Computed values

Compound; Space group; Case; Method; Result
half-Heusler YNiBi; -; -; MS2; density 9.00 g/cm³
Y3O4; No. 15; -; r2SCAN; volume 15.7 Å³ per atom
MgMn2MoO6; No. 1; -; r2SCAN+U; "largest atomic moment 4.08 μB; magnetisation 0.00 T; lead of parallel spins over the best other order -17 meV per magnetic atom"
ZnInGaS4; No. 11; -; r2SCAN+rVV10; "shear modulus 25 GPa; Young's modulus 64 GPa"
ScRhCu2; No. 75; -; r2SCAN; magnetic moment 0.00 μB per atom
NaLiMg3S4; P3m1; -; r2SCAN+rVV10; volume 20.7 Å³ per atom
CuCdAlTe3; P222; no spin; r2SCAN+rVV10; formation energy -0.42 eV per atom
LiMnOsTcO6; C2; -; r2SCAN+U, by a search for non-collinear orders; net moment with spins free to turn 5.00 μB per formula unit
Y7B3; No. 47; -; r2SCAN; volume 23.8 Å³ per atom
Y4Ge; No. 57; -; r2SCAN; "largest atomic moment 0.44 μB; magnetisation 0.15 T; size of the spin polarisation at Fermi level 81 %"
Na2Ti2NbTe5; No. 25; (011) surface; r2SCAN; surface energy 0.41 J/m²
Nb8Co4C9; No. 12; -; PBEsol; "density 7.80 g/cm³; energy above competing phases 66 meV/atom; states at Fermi level 0.55 per eV per atom"